{"formula": "trigonal IrNi2Sb6(10-11) surface", "sg": "P-31m", "case": "t_film = 11.3 Å", "xc": "r2SCAN+rVV10", "work function [eV]": 4.75}
{"formula": "HgIn4P4S", "sg": "R3m", "case": "(11-20) surface, 8.3 Å film", "xc": "revTPSS", "conduction band minimum below the vacuum level [eV]": 3.95}
{"formula": "KOsF6", "sg": "R-3", "xc": "DFT-LDA", "maximum atom-resolved spin moment [μB]": 2.031}
{"formula": "hexagonal HfZr2(10-10) surface", "sg": "P6/mmm", "case": "t_film = 12.9 Å", "xc": "r2SCAN+D3(BJ)-ATM", "near-Fermi-level density of states (DOS, window half-width ≈ 0.2 eV) [states/eV per atom]": 0.914}
{"formula": "tetragonal Co4In5Ni", "sg": "P4/mmm", "xc": "r2SCAN meta-GGA", "remark": "doubtful", "formation energy from the elements [eV per atom]": 0.11}
{"formula": "Mg3Rh3In", "sg": "R-3m", "case": "Co substituting for Rh, 8.33% Co", "xc": "SCAN+rVV10", "near-Fermi-level density of states (DOS, window half-width ≈ 0.4 eV) [states/eV per atom]": 0.381}
{"formula": "tetragonal Ag2La3Zn(1 1 0) surface", "sg": "P4/mmm", "case": "t_film = 7.9 Å", "xc": "vdW-DF2", "remark": "doubtful: it includes the strain energy of another functional's geometry", "surface energy γ [J/m²]": 0.70}
{"formula": "orthorhombic N6NbTi3Zr2", "sg": "Pmm2", "case": "neutral nitrogen vacancy (site 4 of 6), 48-atom supercell, referenced to the pure elements", "xc": "GGA-PBEsol", "defect formation energy [eV]": 2.73}
{"formula": "monoclinic FeSbSe(0 1 0) surface", "sg": "P21/c", "case": "t_film = 6.0 Å", "xc": "HISS", "theoretical band gap [eV]": 0.70}
{"formula": "TaW3Se8", "sg": "Pmm2", "case": "neutral Ta-on-W antisite (site 3 of 3), 24-atom cell", "xc": "r2SCAN+D3(BJ)", "average displacement of first-nearest-neighbor atoms away from the defect site [Å]": 0.025, "largest displacement magnitude among host-lattice atoms [Å]": 0.027}
{"formula": "cubic RhSnZr6", "sg": "Pm-3", "case": "neutral rhodium vacancy, 32-atom supercell, referenced to the pure elements", "xc": "HSE06 hybrid DFT", "remark": "doubtful: it includes the strain energy of another functional's geometry", "defect formation energy [eV]": 4.08}
{"formula": "orthorhombic CeCrS3(0 1 0) surface", "sg": "Pnma", "case": "t_film = 3.7 Å", "xc": "GGA-PBEsol", "conduction band minimum below the vacuum level [eV]": 4.82}
{"formula": "Ag7Cu2", "sg": "R-3", "case": "(0001) surface, 13.6 Å film", "xc": "GGA-PBEsol", "remark": "doubtful", "work function [eV]": 4.64}
{"formula": "monoclinic Ba3Pb4Zn2", "sg": "C2/m", "xc": "PET-OMAD-S (machine-learned potential)", "Voigt–Reuss–Hill shear modulus [GPa]": 16.99, "E_VRH [GPa]": 42.38, "highest zone-center phonon frequency of the computed cell [cm⁻¹]": 159.9, "ν_VRH": 0.247, "longitudinal sound speed in the polycrystalline material [km s⁻¹]": 2.593, "aggregate shear-wave velocity VS [km s⁻¹]": 1.502}
{"formula": "hexagonal Ge3Mg2O8", "sg": "P63mc", "case": "neutral oxygen vacancy (next to 3 Ge and 1 Mg), 26-atom supercell", "xc": "HSE06 hybrid DFT", "theoretical largest energy gap near the Fermi level [eV]": 2.378, "theoretical energy gap between occupied and unoccupied states [eV]": 2.378}
{"formula": "TiRhCoSn", "sg": "F-43m", "case": "(110) surface, 6.5 Å film", "xc": "rVV10", "remark": "not the ground state", "near-Fermi-level density of states (DOS, window half-width ≈ 0.2 eV) [states/eV per atom]": 0.639}
{"formula": "ZrAgAl", "sg": "P-62m", "case": "(10-10) surface, 11.7 Å film", "xc": "optPBE-vdW", "remark": "doubtful: it includes the strain energy of another functional's geometry", "surface energy γ [J/m²]": 1.74}
{"formula": "tetragonal As2BaIrMn(1 0 0) surface", "sg": "I-4m2", "case": "t_film = 7.9 Å", "xc": "HSE06 hybrid DFT", "remark": "not the ground state; doubtful", "work function [eV]": 3.19}
{"formula": "LaY6LuSi8", "sg": "Cm", "xc": "r2SCAN meta-GGA", "mean bond length at the La site for 6-fold coordination [Å]": 3.053, "mean bond length at the Lu site for 6-fold coordination [Å]": 2.998}
{"formula": "trigonal Bi3C2NSc9", "sg": "P-3m1", "xc": "PET-OMat-S (machine-learned potential)", "Voigt–Reuss–Hill shear modulus [GPa]": 56.02, "E_VRH [GPa]": 139.5, "highest zone-center phonon frequency of the computed cell [cm⁻¹]": 470.5, "enthalpy of mixing ΔH_mix from the Pm-3m end members Sc3BiN and Sc3BiC [meV per atom]": -3.381, "ν_VRH": 0.245, "longitudinal sound speed in the polycrystalline material [km s⁻¹]": 5.146}
{"formula": "hexagonal Au2Bi3(0001) surface", "sg": "P63/mmc", "case": "t_film = 13.3 Å", "xc": "HSE06 hybrid DFT", "theoretical band gap [eV]": 0.00}
{"formula": "AgCrTiS4", "sg": "I212121", "case": "Bi substituting for Ti, 1 in 4", "xc": "HISS", "remark": "doubtful", "theoretical energy gap between occupied and unoccupied states [eV]": 0.139, "net spin magnetization integrated over the cell [μB]": 11, "maximum atom-resolved spin moment [μB]": 2.986}
{"formula": "monoclinic CdPSSe2", "sg": "C2/m", "case": "atomically thin sheet, layer count 2", "xc": "r2SCAN+D3(BJ)-ATM", "ionization potential [eV]": 6.01}
{"formula": "tetragonal MgO4Se", "sg": "I-4", "xc": "MACE-MPA-0 (machine-learned potential)", "formation energy from the elements [eV per atom]": -1.55, "measured": "MgO4Se (phase not stated): formation enthalpy = -968.51 kJ/mol (298 K)"}
{"formula": "orthorhombic Fr2O4TaTl", "sg": "Imm2", "case": "neutral oxygen vacancy (5-fold site), 32-atom supercell", "xc": "HSE06 hybrid DFT", "average displacement of first-nearest-neighbor atoms away from the defect site [Å]": -0.093, "largest displacement magnitude among host-lattice atoms [Å]": 0.551}
{"formula": "Fe2Ni7", "sg": "P-31m", "case": "Pd substituting for Ni (next to 6 Fe and 6 Ni), 1 in 21", "xc": "SevenNet-0 (machine-learned potential)", "substitution energy [eV]": 0.11}
{"formula": "trigonal Ga3Ge2RuSc3", "sg": "P31m", "case": "tungsten dopant on a scandium site, 1 of 9 replaced", "xc": "optB88-vdW", "remark": "doubtful: it includes the strain energy of another functional's geometry", "substitution energy [eV]": 3.55}
{"formula": "monoclinic CoPS3", "sg": "C2/m", "xc": "r2SCAN+rVV10", "average spacing between neighboring layers [Å]": 6.119}
{"formula": "cubic Cs2F6KNi(1 1 0) surface", "sg": "Fm-3m", "case": "t_film = 9.4 Å", "xc": "WC", "near-Fermi-level density of states (DOS, window half-width ≈ 0.2 eV) [states/eV per atom]": 0.445, "spin polarization near the Fermi level [%]": -16.92, "maximum atom-resolved spin moment [μB]": 1.917}
{"formula": "trigonal N6STe2Zr6", "sg": "P-31m", "xc": "r2SCAN+SOC", "theoretical band gap [eV]": 0.00}
{"formula": "Ba2In3Ga4Sn", "sg": "P-4m2", "case": "neutral Ga interstitial, 30-atom cell", "xc": "HSE06 hybrid DFT", "near-Fermi-level density of states (DOS, window half-width ≈ 0.4 eV) [states/eV per atom]": 0.261}
{"formula": "monoclinic BiBr3La2O6Sn3", "sg": "Cm", "xc": "GGA-PBEsol", "formation energy from the elements [eV per atom]": -2.03}